With r²SCAN + SOC, we obtain for C8H16N2NiS2 (C2/c) an energy separation of the spin-split valence bands of 0.00 meV, a linear spin-splitting coefficient for holes of 0.00 eV Å, a spin splitting of the conduction band of 0.00 meV and a coefficient α of the linear-in-k spin splitting in the conduction band of 0.00 eV Å.
With r²SCAN + SOC, we obtain for Na2ZnRhF7 (Imma, no. 74) an energy separation of the spin-split valence bands of 0.00 meV, a linear spin-splitting coefficient for holes of 0.00 eV Å, a spin splitting of the conduction band of 0.00 meV and a coefficient α of the linear-in-k spin splitting in the conduction band of 0.00 eV Å.
With r²SCAN + SOC, we obtain for KTl (Cmce) an energy separation of the spin-split valence bands of 0.00 meV, a linear spin-splitting coefficient for holes of 0.00 eV Å, a spin splitting of the conduction band of 0.00 meV and a coefficient α of the linear-in-k spin splitting in the conduction band of 0.00 eV Å.
With r²SCAN + SOC, we obtain for K3Y2AcO6 (C2/m) an energy separation of the spin-split valence bands of 0.00 meV, a linear spin-splitting coefficient for holes of 0.00 eV Å, a spin splitting of the conduction band of 0.00 meV and a coefficient α of the linear-in-k spin splitting in the conduction band of 0.00 eV Å.
Calculations on C17H19NO3 (P21, no. 4) with r²SCAN + SOC yield an energy separation of the spin-split valence bands of 0.00 meV and a spin splitting of the conduction band of 0.00 meV.
Calculations on CaAgAlF6 (P-31c) with r²SCAN + SOC yield an energy separation of the spin-split valence bands of 0.00 meV, a linear spin-splitting coefficient for holes of 0.00 eV Å, a spin splitting of the conduction band of 0.00 meV and a coefficient α of the linear-in-k spin splitting in the conduction band of 0.00 eV Å.
Calculations on Ca2MgPN (P4/mmm) with r²SCAN + SOC yield an energy separation of the spin-split valence bands of 0.00 meV, a linear spin-splitting coefficient for holes of 0.00 eV Å, a spin splitting of the conduction band of 0.00 meV and a coefficient α of the linear-in-k spin splitting in the conduction band of 0.00 eV Å.
With r²SCAN + SOC, we obtain for Sc2Ti2O5S2 (I4/mmm, no. 139) an energy separation of the spin-split valence bands of 0.00 meV, a linear spin-splitting coefficient for holes of 0.00 eV Å, a spin splitting of the conduction band of 0.00 meV and a coefficient α of the linear-in-k spin splitting in the conduction band of 0.00 eV Å.
With r²SCAN + SOC, we obtain for K2PtU3O12 (R-3m, no. 166) an energy separation of the spin-split valence bands of 0.00 meV, a linear spin-splitting coefficient for holes of 0.00 eV Å, a spin splitting of the conduction band of 0.00 meV and a coefficient α of the linear-in-k spin splitting in the conduction band of 0.00 eV Å.
With r²SCAN + SOC, we obtain for C9H7FO4 (P-1, no. 2) an energy separation of the spin-split valence bands of 0.00 meV, a linear spin-splitting coefficient for holes of 0.00 eV Å, a spin splitting of the conduction band of 0.00 meV and a coefficient α of the linear-in-k spin splitting in the conduction band of 0.00 eV Å.
Calculations on IBrCl (P1) with r²SCAN + SOC yield an energy separation of the spin-split valence bands of 35 meV, a linear spin-splitting coefficient for holes of 0.30 eV Å, a spin splitting of the conduction band of 37 meV and a coefficient α of the linear-in-k spin splitting in the conduction band of 0.20 eV Å.
Calculations on C10H20N2O2 (P-1, no. 2) with r²SCAN + SOC yield an energy separation of the spin-split valence bands of 0.00 meV, a linear spin-splitting coefficient for holes of 0.00 eV Å, a spin splitting of the conduction band of 0.00 meV and a coefficient α of the linear-in-k spin splitting in the conduction band of 0.00 eV Å.
With r²SCAN + SOC, we obtain for Li3ScF6 (P-3c1, no. 165) an energy separation of the spin-split valence bands of 0.00 meV, a linear spin-splitting coefficient for holes of 0.00 eV Å, a spin splitting of the conduction band of 0.00 meV and a coefficient α of the linear-in-k spin splitting in the conduction band of 0.00 eV Å.
Calculations on BiF3 (Imm2, no. 44) with r²SCAN + SOC yield an energy separation of the spin-split valence bands of 26 meV, a spin splitting of the conduction band of 330 meV and a coefficient α of the linear-in-k spin splitting in the conduction band of 1.0 eV Å.
With r²SCAN + SOC, we obtain for Cs2SeBr4 (I4/mmm, no. 139) an energy separation of the spin-split valence bands of 0.00 meV, a linear spin-splitting coefficient for holes of 0.00 eV Å, a spin splitting of the conduction band of 0.00 meV and a coefficient α of the linear-in-k spin splitting in the conduction band of 0.00 eV Å.
With r²SCAN + SOC, we obtain for CuGa2Se3Cl (Cm, no. 8) an energy separation of the spin-split valence bands of 0.00 meV, a spin splitting of the conduction band of 0.00 meV and a coefficient α of the linear-in-k spin splitting in the conduction band of 0.18 eV Å.
With r²SCAN + SOC, we obtain for LaTa2O5N (Pc, no. 7) an energy separation of the spin-split valence bands of 0.00 meV, a linear spin-splitting coefficient for holes of 0.05 eV Å, a spin splitting of the conduction band of 0.00 meV and a coefficient α of the linear-in-k spin splitting in the conduction band of 0.07 eV Å.
With r²SCAN + SOC, we obtain for BaAg2SiSe4 (I222) an energy separation of the spin-split valence bands of 0.00 meV, a spin splitting of the conduction band of 0.00 meV and a coefficient α of the linear-in-k spin splitting in the conduction band of 0.07 eV Å.
With r²SCAN + SOC, we obtain for Rb3HIBr (C2/m, no. 12) an energy separation of the spin-split valence bands of 0.00 meV, a linear spin-splitting coefficient for holes of 0.00 eV Å, a spin splitting of the conduction band of 0.00 meV and a coefficient α of the linear-in-k spin splitting in the conduction band of 0.00 eV Å.
With r²SCAN + SOC, we obtain for CdUO2(TeO3)2 (C2/m, no. 12) an energy separation of the spin-split valence bands of 0.00 meV, a linear spin-splitting coefficient for holes of 0.00 eV Å, a spin splitting of the conduction band of 0.00 meV and a coefficient α of the linear-in-k spin splitting in the conduction band of 0.00 eV Å.
With r²SCAN + SOC, we obtain for Sr6ZrO8 (Fm-3m, no. 225) an energy separation of the spin-split valence bands of 0.00 meV, a linear spin-splitting coefficient for holes of 0.00 eV Å, a spin splitting of the conduction band of 0.00 meV and a coefficient α of the linear-in-k spin splitting in the conduction band of 0.00 eV Å.
Calculations on Ag2C2O5 (P1, no. 1) with r²SCAN + SOC yield an energy separation of the spin-split valence bands of 15 meV and a spin splitting of the conduction band of 0.00 meV.
With r²SCAN + SOC, we obtain for LiSiS2 (P2/m, no. 10) an energy separation of the spin-split valence bands of 0.00 meV, a linear spin-splitting coefficient for holes of 0.00 eV Å, a spin splitting of the conduction band of 0.00 meV and a coefficient α of the linear-in-k spin splitting in the conduction band of 0.00 eV Å.
Calculations on AcHI2 (R3m, no. 160) with r²SCAN + SOC yield an energy separation of the spin-split valence bands of 2 meV and a spin splitting of the conduction band of 0.00 meV.
Calculations on Tl2OsO2F4 (C2/m, no. 12) with r²SCAN + SOC yield an energy separation of the spin-split valence bands of 0.00 meV, a linear spin-splitting coefficient for holes of 0.00 eV Å, a spin splitting of the conduction band of 0.00 meV and a coefficient α of the linear-in-k spin splitting in the conduction band of 0.00 eV Å.
With r²SCAN + SOC, we obtain for Fr2Ag2ZrSe4 (C222, no. 21) an energy separation of the spin-split valence bands of 18 meV, a linear spin-splitting coefficient for holes of 0.11 eV Å and a spin splitting of the conduction band of 0.00 meV.
With r²SCAN + SOC, we obtain for C14H22O8P2S2 (P-1, no. 2) an energy separation of the spin-split valence bands of 0.00 meV, a linear spin-splitting coefficient for holes of 0.00 eV Å, a spin splitting of the conduction band of 0.00 meV and a coefficient α of the linear-in-k spin splitting in the conduction band of 0.00 eV Å.
Calculations on Mg2VNi3Sb3 (Cc, no. 9) with r²SCAN + SOC yield an energy separation of the spin-split valence bands of 0.00 meV, a linear spin-splitting coefficient for holes of 0.09 eV Å and a spin splitting of the conduction band of 0.00 meV.
Calculations on C12H5N5O2S6 (P-1, no. 2) with r²SCAN + SOC yield an energy separation of the spin-split valence bands of 0.00 meV, a linear spin-splitting coefficient for holes of 0.00 eV Å, a spin splitting of the conduction band of 0.00 meV and a coefficient α of the linear-in-k spin splitting in the conduction band of 0.00 eV Å.
Calculations on Ba4PNI2 (P2/m, no. 10) with r²SCAN + SOC yield an energy separation of the spin-split valence bands of 0.00 meV, a linear spin-splitting coefficient for holes of 0.00 eV Å, a spin splitting of the conduction band of 0.00 meV and a coefficient α of the linear-in-k spin splitting in the conduction band of 0.00 eV Å.
With r²SCAN + SOC, we obtain for RbNa2InBr6 (R3) an energy separation of the spin-split valence bands of 31 meV, a linear spin-splitting coefficient for holes of 0.14 eV Å and a spin splitting of the conduction band of 0.00 meV.
With r²SCAN + SOC, we obtain for Rb3Sc2InS6 (C2/m, no. 12) an energy separation of the spin-split valence bands of 0.00 meV, a linear spin-splitting coefficient for holes of 0.00 eV Å, a spin splitting of the conduction band of 0.00 meV and a coefficient α of the linear-in-k spin splitting in the conduction band of 0.00 eV Å.